Calculated properties

Ta3WTi2C6 in P-1 | r²SCAN | density of states within about 0.4 eV of the Fermi level 0.324 states/eV per atom
Cu2 Hg1 S4 Si1 in Pmn2_1, Si-site Nb (NbSi), sublattice concentration 1/4 | SOGGA11 | computed widest gap near the Fermi level 0.621 eV | computed gap between filled and empty levels 0.000 eV
CrIr2Zn in P4/mmm, (110) surface, 5.8 Å film | vdW-DF-cx (remark: doubtful: it includes the strain energy of another functional's geometry) | surface energy 3.31 J/m²
Fe2 O5 Zr1 in Cmcm, neutral vacancy on the O sublattice (VO) (next to 2 Fe and 1 Zr), 48-atom supercell, referenced to the pure elements | r²SCAN+rVV10 (remark: doubtful: it includes the strain energy of another functional's geometry) | formation energy 4.58 eV
Ta8Cr in I4/mmm | vdW-DF3-opt2 | density of states within about 0.2 eV of the Fermi level 1.297 states/eV per atom
C1 O1 Ti4 in I4_1md, (110) slab, 4.9 Å thick film | r²SCAN | density of states within about 0.2 eV of the Fermi level 1.127 states/eV per atom
Cu2 Ga2 Y1 Zr1 in P-6m2 | PET-OMat-S (machine-learned potential) | elastic constant C44 53.37 GPa | Poisson's ratio (Hill average) 0.255 | longitudinal speed of sound in a polycrystal 4.960 km/s | transverse speed of sound in a polycrystal 2.846 km/s | elastic Debye temperature 358.2 K
Bi4 F2 O1 Sr8 in I4/mmm, Bi-site Sn (SnBi) (14-fold site), sublattice concentration 1/8 | r²SCAN (remark: doubtful: the moment doesn't fit the electron count, so bands are partly filled on this k-mesh) | net spin moment of the cell 0.546 μB | largest spin moment on one atom 0.173 μB
As1 Hf1 Os1 in P-62m, (10-10) slab, 5.6 Å thick film | GGA-PBEsol | work function 4.09 eV
Ba2 Se1 Te1 in Pmmn, (100) slab, 11.9 Å thick film | SCAN | ionization energy 4.03 eV
Mg8S6TeSe in I-42m | PET-MAD-S 1.6+D3(BJ) (machine-learned potential) | transverse speed of sound in a polycrystal 2.759 km/s | elastic Debye temperature 320.1 K
Ca3 Ni2 Sb4 Zn2 in P-3m1, neutral Zn-on-Ca antisite defect (ZnCa) (9-fold site), supercell of 33 atoms | r²SCAN | mean outward shift of the defect site's first shell of neighbours -0.292 Å | largest shift of a host atom 0.755 Å
TaNi3 in R-3m, (0001) surface, 12.8 Å film | HSE | computed band gap 0.00 eV
GeSc2Te4 in I-4 | B3PW91 | volume 38.2 Å³ per atom
La3 Ru1 in Pnma, Ru-site Au (AuRu), sublattice concentration 1/8 | optB86b-vdW | density of states within about 0.4 eV of the Fermi level 1.200 states/eV per atom
Ti8Al in I4/mmm, (001) surface, 3.9 Å film | r²SCAN | surface energy 1.72 J/m²
Al1 Ge2 Pd7 in I4/mmm | HSE | density of states within about 0.2 eV of the Fermi level 0.239 states/eV per atom
Ag4AlGa in Pm | GGA-PBEsol | density of states within about 0.4 eV of the Fermi level 0.288 states/eV per atom | energy of mixing from Ag2Al and Ag2Ga in the Cmmm structure 1.455 meV/atom
Ag2 Al4 Ni1 in I4mm, neutral Ni-on-Ag antisite defect (NiAg) (site 2 of 2), supercell of 35 atoms | r²SCAN | mean outward shift of the defect site's first shell of neighbours -0.072 Å | largest shift of a host atom 0.102 Å
MgZn6Te7 in R3m, neutral Te vacancy (site 3 of 7), 42-atom cell, from the pure elements | AM05 (remark: doubtful: it includes the strain energy of another functional's geometry) | formation energy 3.16 eV
SrCa4S5 in C2/m, (100) surface, 17.5 Å film | LDA | ionization energy 4.66 eV
Ba1 Na1 Nb2 O6 in P4/mmm | MACE-MPA-0 (machine-learned potential) | formation energy -2.75 eV per atom
Co2B in I4/mcm, As substituting for Co, 1 in 16 | PBEsol+DMFT | largest lasting moment of a d shell in the paramagnet 0.510 μB | largest instantaneous moment of a d shell 1.513 μB
Bi1 La1 Y1 in P4/nmm, (100) slab, 6.9 Å thick film | r²SCAN | surface energy 0.95 J/m²